r²SCAN+rVV10 gives the reaction Si-O + HF → Si-F + H-O of one molecule with one Si-O bond in amorphous SiO2 containing one OH for every six silicon atoms (simulated as Si36O75H6) (attack on Si bonded to 4 O, cleaving one 1.62 Å bond to O that bridges 2 Si at 138°, site chosen for low product energy) (remark: not checked against measurements; the glass is a bond-switching model) an insertion energy of the intact molecule from the gas phase to a site beside the bond in the empty glass of -0.56 eV.

r²SCAN+rVV10 gives the reaction Hf-O + H2O → Hf-OH + H-O of one molecule with one Hf-O bond in HfSiO4 in non-crystalline form (at one 2.01 Å bond in a linkage with Hf–O–Si angle 103°, chosen for a low saddle-point energy, nearest neighbours 6 O for the attacked Hf and 1 Si plus 1 Hf for the leaving O) (remark: not checked against measurements; a learned potential made the glass; other bonds change too; the search is unsure in glasses with a metal) an insertion energy of the intact molecule from the gas phase to a site beside the bond in the empty glass of -0.84 eV.

r²SCAN on r²SCAN+rVV10 geometries gives the reaction Si-O + NH3 → Si-NH2 + H-O of one molecule with one Si-O bond in amorphous SiO2 structure of typical density obtained via bond-switching moves (attack on Si bonded to 4 O, cleaving one typical 1.61 Å bond to O that bridges 2 Si at 146°) (remark: not checked against measurements; the glass is a bond-switching model; other bonds change too) an insertion energy of the intact molecule from the gas phase to a site beside the bond in the empty glass of 0.15 eV.

r²SCAN+rVV10 gives the reaction Si-O + H2S → Si-SH + H-O of one molecule with one Si-O bond in Si27C18O45H54 model of organosilicate glass (SiCOH) with a methyl-to-silicon ratio of 2:3 (at one Si–O–Si linkage of 140°, 1.63 Å breaking bond selected for a low-energy saddle point, target Si bonded to 3 O and 1 C, leaving O to 2 Si) (remark: not checked against measurements; the glass is a bond-switching model) an insertion energy of the intact molecule from the gas phase to a site beside the bond in the empty glass of -0.42 eV.

PBE0-D3(BJ) on r²SCAN+rVV10 geometries predicts that the reaction Si-Si + H2O → Si-OH + H-Si of one molecule with one Si-Si bond in amorphous silicon nitride with excess silicon and 13 at.% incorporated H (SiN:H, simulated as Si52N56H16) (attack on Si bonded to 3 N and 1 Si at one representative 2.34 Å bond, displacing Si bonded to 2 N and 2 Si at 98°, 118° and 121° to the breaking bond) (remark: not checked against measurements; the glass is a bond-switching model) has an insertion energy of the intact molecule from the gas phase to a site beside the bond in the empty glass of 0.62 eV.

r²SCAN on r²SCAN+rVV10 geometries gives the reaction Si-O + HCl → Si-Cl + H-O of one molecule with one Si-O bond in organosilicate glass (SiCOH) with one methyl group to three Si (modelled as Si30C10O55H30) (at one 1.65 Å bond picked for a low transition state, with the attacked Si bonded to 3 O and 1 C, and the leaving O to 2 Si at an angle of 122° to the bond) (remark: not checked against measurements; the glass is a bond-switching model) an insertion energy of the intact molecule from the gas phase to a site beside the bond in the empty glass of -0.22 eV.

r²SCAN+rVV10 gives the reaction Si-N + NH3 → Si-NH2 + H-N of one molecule with one Si-N bond in Si36N22C28H54 model of a-SiCN:H at 39 at% H (one site chosen for a low TS, d(Si–N) = 1.77 Å, neighbors: 2 N + 2 C (attacked Si), 1 H + 2 Si (leaving N), angles to the bond at N = 116°, 118°) (remark: not checked against measurements; the glass is a bond-switching model) an insertion energy of the intact molecule from the gas phase to a site beside the bond in the empty glass of -0.45 eV.

rev-vdW-DF2 on r²SCAN+rVV10 geometries gives the reaction Si-O + H2 → Si-H + H-O of one molecule with one Si-O bond in organosilicate glass (SiCOH) with one methyl group to each Si (modelled as Si22C22O33H66) (at one 1.63 Å bond picked for a low transition state, with the attacked Si bonded to 3 O and 1 C, and the leaving O to 2 Si at an angle of 132° to the bond) (remark: not checked against measurements; the glass is a bond-switching model) an insertion energy of the intact molecule from the gas phase to a site beside the bond in the empty glass of -0.12 eV.

rev-vdW-DF2 on r²SCAN+rVV10 geometries predicts that the reaction Si-N + HCl → Si-Cl + H-N of one molecule with one Si-N bond in amorphous SiOCN containing 11 atomic percent hydrogen (modeled as Si40O40N18C10H14) (one reaction site chosen for its low-lying saddle point, scissile bond 1.69 Å, target Si with a first shell of 2 O and 2 N, leaving N with 1 H and 2 Si at 117° and 135° to the scissile bond) (remark: not checked against measurements; the glass is a bond-switching model) has an insertion energy of the intact molecule from the gas phase to a site beside the bond in the empty glass of -0.55 eV.

PBE0-D3(BJ) on r²SCAN+rVV10 geometries predicts that the reaction Si-O + H2 → Si-H + H-O of one molecule with one Si-O bond in CH2-bridged OSG (SiCOH) with CH2 at 25% of the bridging sites (modeled as Si32C16O48H32) (at one Si–O–Si linkage of 138°, 1.63 Å breaking bond selected for a low-energy saddle point, target Si bonded to 3 O and 1 C, leaving O to 2 Si) (remark: not checked against measurements; the glass is a bond-switching model) has an insertion energy of the intact molecule from the gas phase to a site beside the bond in the empty glass of -0.15 eV.

r²SCAN on r²SCAN+rVV10 geometries gives the reaction Si-O + HBr → Si-Br + H-O of one molecule with one Si-O bond in Si2N2O in non-crystalline form (scission of a representative 1.6 Å bond, with 3 O and 1 N around the attacked silicon and 2 Si subtending 145° at the leaving oxygen) (remark: not checked against measurements; a learned potential made the glass; other bonds change too) an insertion energy of the intact molecule from the gas phase to a site beside the bond in the empty glass of 3.30 eV.

r²SCAN+rVV10 gives the reaction Hf-O + H2O → Hf-OH + H-O of one molecule with one Hf-O bond in amorphous Hf2Si2O5N2 (at one 2.36 Å bond picked as typical, with the attacked Hf bonded to 6 O and 1 N, and the leaving O to 3 Hf at angles of 91° and 124° to the bond) (remark: not checked against measurements; a learned potential made the glass; the search is unsure in glasses with a metal) an insertion energy of the intact molecule from the gas phase to a site beside the bond in the empty glass of -0.35 eV.

r²SCAN+rVV10 predicts that the reaction B-N + HF → B-F + H-N of one molecule with one B-N bond in amorphous SiBCN containing 8 atomic percent hydrogen (modeled as Si28B24N54C8H10) (at one 1.44 Å bond picked for a low transition state, with the attacked B bonded to 3 N, and the leaving N to 1 H, 1 B and 1 Si at angles of 116° and 118° to the bond) (remark: not checked against measurements; the glass is a bond-switching model; this glass's gap and easiest reactions may be those of defects) has an insertion energy of the intact molecule from the gas phase to a site beside the bond in the empty glass of -0.69 eV.

r²SCAN+rVV10 predicts that the reaction Si-F + H2 → Si-H + HF of one molecule with one Si-F bond in fluorinated silica glass (SiOF) at 7 at.% F (simulated as Si36F8O68) (one 1.59 Å bond chosen for a low-energy saddle point, first shell of the attacked Si: F at 1.59 Å and O at 1.60, 1.60 and 1.62 Å, first shell of the leaving F: 1 Si) (remark: not checked against measurements; the glass is a bond-switching model) has an insertion energy of the intact molecule from the gas phase to a site beside the bond in the empty glass of -0.12 eV.

PBE0-D3(BJ) on r²SCAN+rVV10 geometries gives the reaction Si-N + H2O → Si-OH + H-N of one molecule with one Si-N bond in Si46N32C26H28 model of a-SiCN:H at 21 at% H (at a typical 1.79 Å bond making Si–N–Si angles of 115° and 124°, target Si bonded to 4 N, leaving N to 3 Si) (remark: not checked against measurements; the glass is a bond-switching model; other bonds change too; this glass's gap and easiest reactions may be those of defects) an insertion energy of the intact molecule from the gas phase to a site beside the bond in the empty glass of 0.30 eV.

PBE0-D3(BJ) on r²SCAN+rVV10 geometries predicts that the reaction Ta-O + H2O → Ta-OH + H-O of one molecule with one Ta-O bond in Ta2O5 in non-crystalline form (for one 2.06 Å Ta–O bond chosen for its low-energy transition state, attacked Ta coordinated by 5 O, leaving O by 2 Ta, Ta–O–Ta angle 139°) (remark: not checked against measurements; a learned potential made the glass; other bonds change too; the search is unsure in glasses with a metal) has an insertion energy of the intact molecule from the gas phase to a site beside the bond in the empty glass of -0.66 eV.